First-principles data

1. Bi3SbP4S4 (P1): vdW-DF-cx (remark: doubtful: it includes the strain energy of another functional's geometry) mixing enthalpy with respect to P1 SbPS and P1 BiPS 3.398 meV/atom